Crystal; Space group; Case; Theory; Remark; Result
NiAs-type ScTe; P63/mmc; -; GGA-PBE; -; average volume per atom 25.7 Å3/atom
Pb3S2Se; Immm; +1.5% [100] uniaxial strain; PET-MAD-S 1.6 (machine-learned potential); -; "E_strained − E_unstrained 0.960 meV/atom; tension-positive uniaxial stress 0.742 GPa"
Zr3N4; I-43d; -; r²SCAN+D3(BJ)-ATM; -; heat of formation -1.61 eV per atom
Sr2ZrSnO6; P4/m; -; GGA-PBE; -; electron effective mass m* 0.45 m₀
CrSBr; -; 2D sheet; HSE; -; magnetization M 1.00 Bohr magnetons per atom
ZnSnO3; C2/m; -; GGA-PBE; -; electron effective mass m* 0.16 m₀
SrPbTi2O6; P4/mmm; biaxially strained by +2% in the (001) plane, cell otherwise fixed; DFT-LDA; -; electron effective mass m* 0.61 m₀
In2NP; P3m1; -; RPBE; -; heat of formation 0.08 eV per atom
PdPtNi6Si8; Pm; -; vdW-DF-cx; -; calculated band-gap energy 0.00 eV
huntite-type LaFe3B4O12; -; +1.5% equibiaxial strain in (0001); PBEsol+U; not the ground state; maximum spin magnetic moment on a single atom 4.257 μB
BaMgFeH6; F-43m; -; DFT-LDA; -; heat of formation -0.44 eV per atom
PtSe2; -; sheet, -0.75% biaxial strain in its plane; PET-OMat-S (machine-learned potential); -; minimum optical phonon frequency ω_min at the Γ point (imaginary modes negative) 169.7 1/cm
Sn2CO2; I-4m2; -; PBE+D3(BJ); -; "length of lattice vector a 3.498 Å; length of lattice vector c 11.83 Å; mass density 6.456 g cm⁻³; average nearest-neighbor distance ⟨dNN⟩ 2.042 Å"
TiNiSi4; Amm2; at a pressure of 8 GPa; GGA-PBE; -; "longest Ni–neighbour distance in the first coordination sphere 2.672 Å; ΔV/V0 -5.967 %"
HfGe2SiO8; Imm2; at a pressure of 4 GPa; DFT-LDA; -; hole conductivity effective mass (directional harmonic mean) 1.448 m₀
In5Sn; R32; +1% equibiaxial strain in (0001); PBE+SOC; -; mean in-plane stress σ∥ (positive = tensile) 0.368 GPa
NbWSe4; P-6m2; +2.4% equibiaxial strain in (0001); DFT-LDA; -; average DOS within approximately ±0.2 eV of the Fermi level 0.482 states/eV per atom
Sr3Hg; Fm-3m; -; PW91; -; minimum optical phonon frequency ω_min at the Γ point (imaginary modes negative) 38.58 1/cm
wurtz-stannite Li2CdSnS4; -; +3.6% equibiaxial strain in (001); r²SCAN; without LO-TO splitting; top zone-centre optical mode 371 1/cm
WMoP2Br2; P-6m2; -; GGA-PBE; -; average DOS within approximately ±0.2 eV of the Fermi level 0.987 states/eV per atom
Pb2ZrSnO6; Pmm2; -0.75% [100] uniaxial strain; HSE06@PBE; doubtful: the k-points may have missed a band edge, or a crossing of bands; calculated band-gap energy 3.94 eV
KLiTa2O6; R3; +2% [0001] uniaxial strain; GGA-PBEsol; -; mean transverse strain ε_trans -0.348 %
PtPd7Si4; Pmm2; -; GGA-PBEsol; -; heat of formation -0.61 eV per atom
La2BiAlO6; C2/m; -; GGA-PBE; -; electron effective mass m* 1.19 m₀